Within hybrid DFT (HSE06), CoFe3Sb2(PO4)6 [R3] is found to have a maximum absolute local magnetic moment on Fe (atomic-sphere integration) of 4.14 μ_B, a maximum absolute local magnetic moment on Co (atomic-sphere integration) of 3.04 μ_B and a maximum absolute local magnetic moment on O (atomic-sphere integration) of 0.14 μ_B.